alpha-gallium nitride, Mn_{Ga}, charge +2, spin 1, about C3v symmetry, nucleus: Ga with 4 N at 1.94 to 1.95 Å, 5.51 Å from the atom with the most spin, mean of 3 alike
functional: DD-PBE0 on HSE06 geometries
remark: the isotropic part lacks core polarization
⁶⁹Ga isotropic hyperfine coupling: 0.77 MHz
dipolar hyperfine coupling T(⁶⁹Ga) (A∥ = A_iso + 2T): 0.10 MHz

CH3NC* + O* → CH2NC* + OH* on Co(0001)
functional: optB88-vdW//rev-vdW-DF2
remark: the same calculation in rev-vdW-DF2 missed its lab check
transition-state energy relative to the separately adsorbed reactants: 1.23 eV

clean W(110), tricarbonyl(trimethylenemethane)ruthenium adsorbed on a full inhibitor layer of (dimethylamino)trimethylsilane (bound by SiMe3(NMe2) → SiC5H14N* + ½ H2; 2.0 per nm²), less one molecule per cell,, 1.48 nm² supercell, gas pressure 10 Pa
functional: transition-state theory on r2SCAN+rVV10
remark: not checked against measurements; with estimated vibrations
base-10 logarithm of the equilibrium fractional coverage of the intact adsorbate at 250 °C, without reactions: 0.0

180° (010) wall between ferroelectric domains of Pca21 orthorhombic Hf0.964Y0.018Nb0.018O2, tetragonal pattern in antiphase across the wall, in-register polar layers, local Pbca (space group 61) arrangement, 168-site random-alloy model, one configuration only
functional: r2SCAN+rVV10
remark: not checked against measurements
DW energy: -32 mJ/m²

gas-phase dissociation SiCpH → SiH + Cp
functional: PBE0-D3(BJ)//ωB97X-D3(BJ)
remark: not checked against measurements
ΔE_diss(0 K): 3.12 eV

non-crystalline Al2O3 with 7.2 surface OH groups per square nanometer, reaction O-[C4H12NSi]* + MoCp2H2 → O-MoH(C5H5)2* + [C4H12NSi]H (MoCp2H2 = bis(cyclopentadienyl)dihydridomolybdenum) at a full inhibitor layer of bis(dimethylamino)dimethylsilane (bound by SiMe2(NMe2)2 + H* → SiC4H12N* + C2H7N; 1.8 per nm²), simulation cell cross-section 1.11 nm²
functional: r2SCAN+rVV10
remark: not checked against measurements; from a constrained structure, not a true saddle; one patch of a glass that a learned potential made; the slab has a lower form; the true top may be higher
ETS relative to the separated reactants: 2.32 eV
activation energy Ea referenced to the adsorbed state: 2.91 eV

cassiterite (tin dioxide), (N_{O} + F_{O}) complex, charge-state-specific ground-state geometry
functional: HSE06 hybrid DFT
remark: not checked against measurements
(1+/0) thermodynamic transition level above the valence band edge: 1.90 eV
linear pressure coefficient of ε(+1/0) − E_VBM: 0 meV/GPa
d[EC − ε(+1/0)]/dP: 55 meV/GPa

an O vacancy near the interface of amorphous Al2O3 on amorphous InGaZn4O7, 6.7 Å into the amorphous InGaZn4O7 from interface 2, total charge 0, reaction: the O vacancy + H2 → 2 H on its cations
functional: RPBE + transition-state theory with a kT/h prefactor
remark: one path at one site in one model; not checked against measurements
log10 of the zero-point-energy-corrected forward reaction frequency in Hz (s⁻¹) at 125 °C: 5.1
log10 of the zero-point-energy-corrected forward reaction frequency in Hz (s⁻¹) at 400 °C: 8.5

p(2×1)-O/Mo(110) (0.5 ML, threefold hollow), O atom (in CH3O; bonded to C, and to 3 Mo of the surface) of the adsorbed product of the step MeOH → OMe* + H* (MeOH dissociates at a bond to H), adsorbed at an areal density of 0.89/nm²
functional: r2SCAN ΔSCF on r2SCAN+rVV10 geometries
remark: not checked against measurements; the product may have lower forms
core-level O 1s binding-energy shift (relative to O bonded to H and C in gaseous MeOH, after adding the adsorbate-free surface's work function): -2.07 eV
initial-state part of the O 1s shift (relative to O bonded to H and C in gaseous MeOH, after adding the adsorbate-free surface's work function): 2.45 eV
final-state (screening) part of the O 1s shift (relative to O bonded to H and C in gaseous MeOH, after adding the adsorbate-free surface's work function): -4.52 eV

one HF molecule on free-standing monolayer h-BN with a ten-atom hole (two fused rings) whose 8 rim atoms each carry one H, the relaxed defect's two sides differ, and one is called the upper
functional: RPBE-D3(0) on r2SCAN+rVV10 geometries
remark: r2SCAN+rVV10 missed its lab check on the few such cases measured; partly strain, at r2SCAN+rVV10's lattice constant
barrier to pass through the sheet from its physisorption well on the upper side: 0.088 eV

reaction Ru(CH2CHCHCH2)(PhEt)* + O* → Ru(CH2CHCCH2)(PhEt)* + OH* on Ru(10-15), PhEt: ethylbenzene
functional: harmonic transition-state theory on rev-vdW-DF2
remark: this method missed its lab check on barriers
log10 of the site-normalized forward rate constant in s⁻¹ at unit coverages, 200 °C: -8.7
log10 of the site-normalized forward rate constant in s⁻¹ at unit coverages, 300 °C: -5.1
log10 of the site-normalized forward rate constant in s⁻¹ at unit coverages, 400 °C: -2.5
log10 of the reverse reaction rate per site in s⁻¹ at unit coverages and 300 °C: -13.5

polar orthorhombic (Pca21) ZrO2 with N on 3.12% of the anion sites and compensating vacancies on 1.56% of the O sites, (001) film at 0% biaxial strain, Zr32O61N2 cell, single domain, axis 1 the long one and 3 along the polarization as counted from fluorite
functional: r2SCAN meta-GGA
remark: not checked against measurements
d33,eff of a clamped film along the film normal: -2.82 pm/V

a-InGaZnO4, O atom (neighbours Ga at 1.98 Å (which has 4 O), In at 2.13 Å (5 O), Zn at 2.16 Å (5 O), In at 2.20 Å (5 O); 2.27 Å from the defect) at an O vacancy (charge +2; the missing O was bonded to 1 In, 2 Ga and 1 Zn; nearest metals Ga at 2.3 Å, In at 2.4 Å, Ga at 2.5 Å, Ga at 2.8 Å and Zn at 2.9 Å), broadened by 1 eV, energy scale aligned to the experimental peak of ZnO
functional: r2SCAN with a full core hole
remark: not checked against measurements; a learned potential made the glass
peak absorption cross section at the oxygen K edge (1st peak out of 3): 1.16 Mb
maximum cross-section σ_max of O K-edge absorption peak 2 of 3: 0.58 Mb
O K-edge absorption cross section at the 3rd of 3 peaks: 0.52 Mb

amorphous indium-zinc oxide (2:1 In:Zn), Zn atom (neighbours O at 1.91, 1.96, 2.04 and 2.06 Å; nearest metal In at 3.02 Å; 2.45 Å from the defect) at interstitial H (charge +1; as a hydroxyl; nearest metals Zn at 2.4 Å, Zn at 2.5 Å, In at 2.6 Å, In at 2.7 Å and In at 2.9 Å)
functional: LAK ΔSCF on r2SCAN geometries
remark: not checked against measurements; a learned potential made the glass; without the cell's charged background, about 0.2 eV higher per unit of positive charge
zinc 2p core-level binding energy minus its mean value in the film without defects: 0.47 eV

zinc-blende Si0.5Ge0.5 (F-43m), B_{i}, an ordered alloy, charge -1, Cs symmetry, local vibrational mode: the 3rd highest of 5 found about its light atoms
functional: r2SCAN meta-GGA
remark: the defect has a further local mode, which wasn't calculated; may depend on the cell's size and k-points
isotopic shift Δν in the harmonic approximation (¹⁰B relative to ¹¹B at the B atom of the defect): 20.7 cm-1
Δω_harm (²⁸Si→³⁰Si, one Si at 2.06 Å from defect B): -1.9 cm-1

rearranged bare monoclinic HfO2(001) after adsorption of 2.8 HBr/nm², 1.05 nm^2 surface supercell
functional: HSE06//r2SCAN+rVV10
highest occupied energy level in the top half of the slab with respect to vacuum: -7.95 eV
LUMO energy of the top half of the slab with respect to the vacuum level: -2.94 eV